First-principles data

- tetragonal LaCu$_{2}$AsP (I4mm, #107), at the lattice parameters of LaRu$_{2}$AsP: DFT-r2SCAN density of states within about 0.2 eV of the Fermi level 0.342 states/eV per atom, Drude plasma energy (mean over directions) 4.137 eV, Drude plasma energy (in the basal plane) 3.333 eV, Drude plasma energy (along c) 5.396 eV, resistivity times mean free path, ρλ (mean over directions) 19.32 10⁻¹⁶ Ω m², resistivity times mean free path, ρλ (in the basal plane) 27.44 10⁻¹⁶ Ω m²
- CaLiLuIn (F-43m): DFT (LDA) calculated band gap 0.0 eV
- spinel MgV$_{2}$O$_{4}$, -1.6% strain applied along the [001] axis: DFT-PBEsol (remark: not the ground state; without LO-TO splitting) highest zone-center phonon frequency 675 cm⁻¹
- trigonal TiSi$_{2}$S$_{6}$ (P-31m, #162): MACE-MPA-0 (machine-learned potential) bulk modulus 86 GPa
- tetragonal Ba$_{2}$TaSnO$_{6}$ (P4/mmm, #123), under 16 GPa: DFT-HSE06 calculated band gap 0.0 eV
- trigonal Mg$_{2}$GeO$_{4}$ (P-3m1, #164): DFT-r2SCAN mean electron effective mass 0.40 electron masses
- La2PdZnAs2O2 (P-4m2): DFT-HSE06 formation energy -2.0 eV per atom
- GeSnO4 (Pmmm): DFT-PBEsol (remark: without LO-TO splitting) highest zone-center phonon frequency 830 cm⁻¹
- tetragonal AgInCl4 (I-4, #82): PET-MAD-S 1.6+D3(BJ) (machine-learned potential) lowest optical phonon at the zone centre (negative if imaginary) 37.71 cm⁻¹
- orthorhombic YNiB$_{2}$ (Amm2, #38): OFR2 density of states within about 0.2 eV of the Fermi level 0.630 states/eV per atom, mean Fermi velocity 2.678 10⁵ m/s
- cubic LiZrPdGa (F-43m, #216): DFT-PBEsol mean electron effective mass 1.17 electron masses
- triclinic Na2LiInBrCl5 (P1): DFT-r2SCAN mean electron effective mass 0.86 electron masses
- epsilon-Au$_{3}$In, biaxial ε$_{∥}$ = +0.75%, (001) plane: DFT-r2SCAN (remark: without LO-TO splitting) highest zone-center phonon frequency 149 cm⁻¹
- tetragonal LaRhNiGa$_{2}$ (I-4m2, #119), at the lattice parameters of SrRhNiGa$_{2}$: DFT-r2SCAN mean distance to the nearest neighbour 2.603 Å, mean distance from the La site to its 16 nearest neighbours 3.336 Å
- cubic LaSc$_{3}$N$_{4}$ (P-43m, #215): MN15 calculated smallest direct gap 4.578 eV
- tetragonal K$_{2}$MnCl$_{4}$Br$_{2}$ (I4/mmm, #139), biaxial ε$_{∥}$ = +1.2%, (001) plane: r²SCAN+rVV10 largest spin moment on one atom 3.126 μB
- orthorhombic Co$_{2}$Al$_{2}$SiGe (Imma, #74): SevenNet-l3i5 (machine-learned potential) bulk modulus 135 GPa
- Ag2O3 (Fdd2): MACE-MPA-0 (machine-learned potential) (remark: without LO-TO splitting) highest zone-center phonon frequency 477 cm⁻¹
- InAl2B2N5 (Imm2): DFT-PBEsol volume 9 Å³ per atom
- CsLiCdSe2 (I-4m2), on the lattice of CsLiCdS2: DSH calculated smallest direct gap 3.473 eV
- Ti2VMoN2 (Imm2), -2% uniaxial strain along [001]: DFT-HSE06 calculated band gap 0.0 eV
- tetragonal Mg$_{5}$Zn$_{2}$O$_{7}$ (I4/mmm, #139): DFT-PBEsol static dielectric constant 13
- tetragonal InAl$_{2}$N$_{3}$ (I-4m2, #119), biaxial ε$_{∥}$ = +1%, (001) plane: MACE-MPA-0 (machine-learned potential) volume 12 Å³ per atom
- rhombohedral ordered Hg$_{0.2}$Zn$_{0.8}$Te (R3m, #160), +1.5% strain applied along the [1-100] axis: MACE-MPA-0 (machine-learned potential) lowest optical phonon at the zone centre (negative if imaginary) 22.78 cm⁻¹